DFT results

Calculations on H interstitial defect in amorphous InGaZnO4, cooling rate = 270 K/ps (N = 168 atoms, sample 6, E_F − E_CBM = 0, with respect to ½H2) with HSE06 hybrid DFT (remark: a learned potential made the glass; the activation energy is too high, to judge by measurements) yield an E_f + E_m (lowest formation energy, long-range migration barrier), q = +1 of 0.12 eV. Calculations on O-site vacancy in 2:1 Ga:Zn amorphous oxide (cation atomic ratio) (N = 168 atoms, sample 1, E_F − E_CBM = 0, with respect to ½O2) with DD-PBE0 (remark: a learned potential made the glass; not checked against measurements) yield an E_f + E_m (lowest formation energy, long-range migration barrier), q = +2 of 6.39 eV. Calculations on hydrogen interstitial defect in a-In-Ga-O, In/Ga = 1/5 (N = 180 atoms, sample 6, E_F − E_CBM = 0, with respect to ½H2) with DD-PBE0 (remark: a learned potential made the glass; the activation energy is too high, to judge by measurements) yield an E_f + E_m (lowest formation energy, long-range migration barrier), q = +1 of 1.38 eV. With HSE06 hybrid DFT, we obtain for interstitial H in amorphous In-Ga-Zn oxide (In:Ga:Zn = 1:3:2) (168-atom sample no. 8, Fermi level at the conduction band minimum, against ½H2) (remark: a learned potential made the glass; the activation energy is too high, to judge by measurements) an E_f + E_m (lowest formation energy, long-range migration barrier), q = +1 of 0.54 eV. Calculations on an O vacancy in amorphous In-Ga-Zn oxide (In:Ga:Zn = 2:1:2) (161-atom sample no. 5, Fermi level at the conduction band minimum, against ½O2) with HSE06 (relaxed in HSE06) (remark: a learned potential made the glass; not checked against measurements; corrected for the glass's own relaxation) yield an E_f + E_m (lowest formation energy, long-range migration barrier), q = +2 of 3.26 eV. With DD-PBE0, we obtain for interstitial H in amorphous Ga-Zn oxide (Ga:Zn = 1:2) (156-atom sample no. 2, Fermi level at the conduction band minimum, against ½H2) (remark: a learned potential made the glass; the activation energy is too high, to judge by measurements) an E_f + E_m (lowest formation energy, long-range migration barrier), q = +1 of 1.05 eV. With HISS, we obtain for an O vacancy in amorphous In-Ga-Zn oxide (In:Ga:Zn = 1:2:1) (171-atom sample no. 6, Fermi level at the conduction band minimum, against ½O2) (remark: a learned potential made the glass; not checked against measurements) an E_f + E_m (lowest formation energy, long-range migration barrier), q = +2 of 4.95 eV. Calculations on an O vacancy in amorphous In-Ga-Zn oxide (In:Ga:Zn = 3:1:2) (168-atom sample no. 6, Fermi level at the conduction band minimum, against ½O2) with HSE06 hybrid DFT (remark: a learned potential made the glass; not checked against measurements; corrected for the glass's own relaxation; a lower path may be missing) yield an E_f + E_m (lowest formation energy, long-range migration barrier), q = +2 of 3.05 eV.